Calculated properties

- AlN [#186], B4 structure, tensile axis ∥ [10$\bar{1}$1], uniaxial stress state: r2SCAN minimum phonon frequency over q-points commensurate with a small supercell at a tensile strain of 17.5% (excluding acoustic modes at Γ, imaginary given as negative) 3.35 THz
- the gas-phase dissociation Al(SiH3)Cl⁺ → Al(SiH3)⁺ + Cl: ωB97M-V//ωB97X-D3(BJ) (remark: not checked against measurements) dissociation energy D_0 4.37 eV
- silicon dangling bond with two Si neighbors and one O neighbor, near the interface of a HfO$_{2}$/SiO$_{2}$ bilayer on Si(001), 0.6 Å into the Si from interface 1, the upper (001) face of Si against SiO2, total charge 0, reaction: Si-H → bare Si + H in a nearby bond: RPBE (remark: one path at one site in one model; the products have a lower arrangement; the same calculation in HSE06 missed its lab check) reverse reaction barrier 0.62 eV, energy of the final state relative to the initial state 2.22 eV
- gaseous Mo(NCMe), name: (acetonitrile)molybdenum: binary-encounter-Bethe (BEB) theory on Hartree-Fock orbitals with an ωB97M-V threshold (remark: not checked against measurements; Hartree-Fock's electronic state may differ from DFT's) k$_{iz}$ (Maxwellian, T$_{e}$ = 2 eV) 9.8e-16 m³/s, k$_{iz}$ (Maxwellian, T$_{e}$ = 3 eV) 5.3e-15 m³/s, k$_{iz}$ (Maxwellian, T$_{e}$ = 5 eV) 2.5e-14 m³/s, k$_{iz}$ (Maxwellian, T$_{e}$ = 10 eV) 1e-13 m³/s
- baddeleyite-type HfO$_{2}$, magnesium–nitrogen defect pair (Mg$_\text{Hf}$–N$_\text{O}$), q = +2, S = 1/2, 3-fold coordinated O site with a mean Hf–O distance of 2.08 Å, approximate C1 symmetry: PBEsol on HSE06 geometries total net spin on hafnium atoms 0.06 electrons, total net spin on magnesium atoms 0.02 electrons, total net spin on nitrogen atoms 0.50 electrons, total net spin on oxygen atoms 0.41 electrons
- the reaction Ti(N(CH3)2)3(Cp)* → Ti(cyclo[CCHCHCHCH])(N(CH3)2)3* + H* on Si-terminated C54-TiSi2(111): RPBE//rev-vdW-DF2 (remark: the surface itself rearranges; no saddle, as the path falls straight to the products) apparent activation energy along the proposed path, relative to the reactant in the gas phase 1.84 eV
- Hf in place of one Co atom 4.1 Å below the Al/Co-terminated CoAl(110) surface: BEEF-vdW on rescaled rev-vdW-DF2 geometries (remark: the same calculation in rev-vdW-DF2 missed its lab check on pure metals) formation energy of substitutional Hf on the Co site, referenced to solid Hf and ferromagnetic solid Co 2.60 eV
- single Zn adatom on a MoS$_{2}$ monolayer: transition-state theory on PBEsol with r²SCAN+rVV10's prefactor (remark: the same calculation in r2SCAN+rVV10 missed its lab check on barriers; only a scale, as the barrier is under 3 kT) k$_{hop}$ per path along the easiest direction (T = 25 °C) 1.8e+11 s⁻¹, k$_{hop}$ per path along the easiest direction (T = 100 °C) 2.4e+11 s⁻¹, k$_{hop}$ per path along the easiest direction (T = 250 °C) 3.3e+11 s⁻¹, k$_{hop}$ per path along the easiest direction (T = 400 °C) 3.9e+11 s⁻¹